DFT results

When Zr2Ni9Al (P4/mmm) is calculated with r²SCAN, the elastic stiffness C11 is 276 GPa, the elastic stiffness C12 is 146 GPa, the elastic stiffness C13 is 153 GPa, the elastic stiffness C33 is 268 GPa, the elastic stiffness C44 is 119 GPa and the elastic stiffness C66 is 109 GPa.
When KSrUCl6 (P-31c) is calculated with r2SCAN+U, the spacing between the uppermost valence band and the next one of like spin is 0.00 eV.
We ran r2SCAN+rVV10 on SbBO3 (Cc) and found that its elastic stiffness C44 is 20.3 GPa, its elastic stiffness C55 is 26.7 GPa, its elastic stiffness C66 is 29.7 GPa, its elastic stiffness C15 is -10.0 GPa, its elastic stiffness C25 is -1.3 GPa and its elastic stiffness C35 is 2.5 GPa.
When AgNiCo4S8 (F-43m) is calculated with r²SCAN, the elastic stiffness C11 is 148 GPa, the elastic stiffness C12 is 87.3 GPa and the elastic stiffness C44 is 44.8 GPa.
When Na9LuSi4S12 (C2) is calculated with r²SCAN, the minimum Si–S interatomic distance is 2.10 Å, the minimum Lu–S interatomic distance is 2.73 Å and the minimum Na–S interatomic distance is 2.75 Å.
We ran r2SCAN+U on NaV2O4 (Pmmn) and found that its calculated minimum direct energy gap is 0.33 eV.
When CaZnAl (Imm2) is calculated with r²SCAN (remark: metallic, and in good metals electrons carry most of the heat), the bulk-to-shear modulus ratio is 1.33, the longitudinal wave velocity is 5.58 km/s, the S-wave velocity V_S is 3.42 km/s, the average elastic wave velocity v_m is 3.78 km/s, the characteristic Debye temperature Θ is 404 K and the minimum lattice contribution to the thermal conductivity is 0.89 W/m·K.
We ran r2SCAN+rVV10 on C14H22I2N2O4PtS2 (P-1) and found that its elastic stiffness C44 is 9.6 GPa, its elastic stiffness C55 is 8.6 GPa, its elastic stiffness C66 is 7.4 GPa, its elastic stiffness C14 is -4.6 GPa, its elastic stiffness C15 is -2.5 GPa and its elastic stiffness C16 is -1.7 GPa.
When C7H8FNO2S (P2_1/c) is calculated with HSE06, the calculated bandgap is 4.84 eV.
When Sn5GeTe7 (C2/m) is calculated with HSE06, the calculated bandgap is 0.00 eV.
When CuInTeO6 (P42nm) is calculated with r²SCAN, the Cu 3d electron count per atom (filled states) is 8.9, the DOS-weighted average of E − E_VBM over occupied Cu 3d states is -3.60 eV, the In 5s electron count per atom (filled states) is 0.5, the DOS-weighted average of E − E_VBM over occupied In 5s states is -5.49 eV, the In 5p electron count per atom (filled states) is 0.7 and the DOS-weighted average of E − E_VBM over occupied In 5p states is -3.86 eV.
We ran r²SCAN on Ba5SiO4Cl6 (C2/c) and found that its bulk-to-shear modulus ratio is 2.07, its longitudinal wave velocity is 3.83 km/s, its S-wave velocity V_S is 2.08 km/s, its average elastic wave velocity v_m is 2.32 km/s, its characteristic Debye temperature Θ is 236 K and its minimum lattice contribution to the thermal conductivity is 0.52 W/m·K.
We ran r²SCAN on La(TeO3)Cl (Pnma) and found that its zz component of the Cl electric-field-gradient tensor in its principal axis system is 2.65 ×10²¹ V/m², its Cl-site field-gradient asymmetry parameter is 0.42, its unsigned quadrupole coupling constant (QCC) of Cl is 5.23 MHz and its max. NQR freq. (Cl) is 2.69 MHz.
When Au9Sn (C2/m) is calculated with r²SCAN, the imaginary dielectric function ε_2 (interband only) at 3 eV is 8.2 and the imaginary dielectric function ε_2 (interband only) at 5 eV is 5.1.
When GaPuCl5 (C2/c) is calculated with r2SCAN+rVV10, the density-of-states mass of conduction electrons is 1.2 m₀, the effective density of states in the conduction band at room temperature is 3.1e+19 per cm³, the energy of the next same-spin conduction band above the lowest conduction band is 0.05 eV, the hole effective mass m_h* is 4.9 m₀, the m_h* (DOS) is 4.2 m₀ and the valence-band effective DOS at room temperature is 2.2e+20 per cm³.
When La3MnInS7 (P63) is calculated with r²SCAN, the in-plane (ab) electron effective mass is 29 m₀ and the c-axis electron effective mass is 1.8 m₀.
When LaPd3Au2 (P6/mmm) is calculated with r²SCAN, the minimum Pd–Au interatomic distance is 2.74 Å and the minimum La–Au interatomic distance is 3.17 Å.
We ran r2SCAN+rVV10 on Na3AlTe3 (P2_1/c) and found that its bulk-to-shear modulus ratio is 2.33, its longitudinal wave velocity is 2.86 km/s, its S-wave velocity V_S is 1.50 km/s, its average elastic wave velocity v_m is 1.67 km/s, its characteristic Debye temperature Θ is 159 K and its minimum lattice contribution to the thermal conductivity is 0.33 W/m·K.
When Sc4GaC2Bi (P-6m2) is calculated with r²SCAN, the formation energy from the elements is -0.71 eV/atom.
We ran r²SCAN on Ba8Pd2In3 (C2/m) and found that its electronic DOS at the Fermi energy is 0.77 per eV per atom.
When Pd8CuIn2 (C2/m) is calculated with r²SCAN, the intraband plasma frequency is 4.53 eV, the rms Fermi velocity ⟨v_F²⟩^(1/2) is 5.65 ×10⁵ m/s, the ρ·λ is 15.0 ×10⁻¹⁶ Ω m², the ħω_p,min is 3.98 eV, the ħω_p (max) is 5.06 eV and the figure of merit ρλ along the optimal transport axis is 13.2 ×10⁻¹⁶ Ω m².
We ran r2SCAN+U on CoO2H (R-3m) and found that its modulus of rigidity (G) is 79.9 GPa, its Young's modulus E is 215 GPa, its Poisson's ratio is 0.35, its mass density is 5.03 g cm⁻³, its bulk modulus under hydrostatic loading is 231 GPa and its universal elastic anisotropy index is 4.4. In the lab, it shows a density of 4.931 g/cm³ (heterogenite, calculated from X-ray cell).
When UV2O6 (P-31m) is calculated with r2SCAN+U, the zz component of the V electric-field-gradient tensor in its principal axis system is 7.06 ×10²¹ V/m², the V-site field-gradient asymmetry parameter is 0.00, the unsigned quadrupole coupling constant (QCC) of V is 8.88 MHz, the max. NQR freq. (V) is 1.90 MHz, the zz component of the O electric-field-gradient tensor in its principal axis system is -3.18 ×10²¹ V/m² and the O-site field-gradient asymmetry parameter is 0.81.
When Na3PaS4 (P2/c) is calculated with r²SCAN, the formation energy from the elements is -1.70 eV/atom.